{"compound": "tetragonal intermetallic Ti2Ru3Ni2Al3", "space_group": "P4mm, tetragonal", "system": "Pt_Ni center (next to 4 Al, 4 Ni, 2 Ru and 4 Ti), 1/8 substitution", "method": "DFT-PBEsol", "substitution energy [eV]": -0.97}
{"compound": "orthorhombic Sr2SnO4 (strontium orthostannate)", "space_group": "Cmce, orthorhombic", "system": "Ta_Sn center, 1/4 substitution", "method": "PET-OMat-S+D3(BJ) (machine-learned potential)", "substitution energy [eV]": -3.44}
{"compound": "monoclinic SrAl4O7 (strontium dialuminate)", "space_group": "C2/c, monoclinic", "system": "Rb_Sr center, 1/4 substitution", "method": "DFT-HSE06", "substitution energy [eV]": 5.72}
{"compound": "rhombohedral IO6RbSr2", "space_group": "R-3, rhombohedral", "system": "Te_I center, 1/4 substitution", "method": "DFT-PBEsol", "substitution energy [eV]": -0.85}
{"compound": "FeSi-type cobalt monosilicide", "system": "Cu_Si center, 1/16 substitution", "method": "DFT-PBEsol", "remark": "doubtful", "substitution energy [eV]": 2.04}
{"compound": "monoclinic O7P2V", "space_group": "P2_1, monoclinic", "system": "Cr_V center, 1/4 substitution", "method": "DFT-r2SCAN", "remark": "doubtful", "substitution energy [eV]": 1.48}
{"compound": "Pb3S2Te", "space_group": "P-1", "system": "I substituting for Te, 1 in 4", "method": "DFT (LDA)", "remark": "doubtful: it includes the strain energy of another functional's geometry", "substitution energy [eV]": -0.33}
{"compound": "Ir2Rh7", "space_group": "P-31m", "system": "Pt substituting for Ir, 1 in 6", "method": "DFT-PBEsol", "substitution energy [eV]": 0.08}
{"compound": "monoclinic silver cobalt fluoride AgCoF4", "space_group": "P2/m, monoclinic", "system": "Rh_Co center, 1/4 substitution", "method": "DFT-PBEsol", "remark": "doubtful", "substitution energy [eV]": 0.91}
{"compound": "monoclinic GeLaO5Sc", "space_group": "C2/c, monoclinic", "system": "Zr_La center, 1/4 substitution", "method": "DFT-PBEsol", "substitution energy [eV]": 2.95}
{"compound": "monoclinic F5OSn2", "space_group": "C2/m, monoclinic", "system": "N_O center, 1/4 substitution", "method": "r2SCAN+rVV10", "remark": "doubtful: it includes the strain energy of another functional's geometry", "substitution energy [eV]": 4.55}
{"compound": "tetragonal intermetallic La3Al2", "space_group": "P4/mbm, tetragonal", "system": "Sr_La center (6-fold site), 1/18 substitution", "method": "DFT-HSE06", "remark": "doubtful: it includes the strain energy of another functional's geometry", "substitution energy [eV]": 0.72}
{"compound": "Hf2TaSnS8", "space_group": "P3m1", "system": "La substituting for Hf (site 2 of 2), 1 in 8", "method": "rVV10", "substitution energy [eV]": 1.42}
{"compound": "MgCu4In", "space_group": "F-43m", "system": "Zn substituting for In, 1 in 4", "method": "MACE-MPA-0 (machine-learned potential)", "substitution energy [eV]": 0.30}
{"compound": "In2GaAlP4", "space_group": "Amm2", "system": "S substituting for P (next to 2 Ga and 2 In), 1 in 24", "method": "DFT (LDA)", "remark": "doubtful: it includes the strain energy of another functional's geometry", "substitution energy [eV]": 0.08}
{"compound": "ilmenite-type zinc metagermanate", "system": "Sc_Zn center, 1/8 substitution", "method": "DFT-HSE06", "remark": "doubtful: it includes the strain energy of another functional's geometry", "substitution energy [eV]": -2.87}
{"compound": "trigonal intermetallic LuRhSn", "space_group": "P31m, trigonal", "system": "Pt_Rh center (next to 6 Lu and 3 Sn), 1/9 substitution", "method": "DFT-r2SCAN", "substitution energy [eV]": -0.88}
{"compound": "triclinic ordered AlP0.5As0.5", "space_group": "P1, triclinic", "system": "S_As center (site 4 of 4), 1/8 substitution", "method": "DFT-HSE06", "remark": "doubtful: it includes the strain energy of another functional's geometry", "substitution energy [eV]": 0.63}
{"compound": "full-Heusler Co2FeGa", "system": "Au_Fe center, 1/8 substitution", "method": "PET-OMat-S (machine-learned potential)", "substitution energy [eV]": 1.33}
{"compound": "orthorhombic strontium lead sulfide SrPb3S4", "space_group": "Cmmm, orthorhombic", "system": "Sb_S center (next to 5 Pb and 1 Sr), 1/16 substitution", "method": "r2SCAN+rVV10", "substitution energy [eV]": 2.79}
{"compound": "enargite-type Cu3S4Sb", "system": "Be_Cu center (site 2 of 2), 1/12 substitution", "method": "DFT-HSE06", "remark": "doubtful: the run may have ended in a false, metastable or unconverged electronic or spin state", "substitution energy [eV]": -0.25}
{"compound": "ringwoodite (magnesium orthosilicate)", "system": "In_Mg center, 1/16 substitution", "method": "MACE-MPA-0 (machine-learned potential)", "substitution energy [eV]": 4.09}
{"compound": "tetragonal intermetallic Sr2AuAl7", "space_group": "P4mm, tetragonal", "system": "Ni_Al center (site 1 of 5), 1/28 substitution", "method": "r2SCAN+rVV10", "substitution energy [eV]": 0.08}
{"compound": "Zr2S3", "space_group": "P-31c", "system": "Ta substituting for Zr (site 2 of 3), 1 in 16", "method": "PET-MAD-S 1.6 (machine-learned potential)", "substitution energy [eV]": 2.06}